Computed values

PBE force theorem, Monte Carlo run on cubic Fe7Sn (space group Im-3m), transition: Curie finished: TC (magnetic force theorem) = 1354 K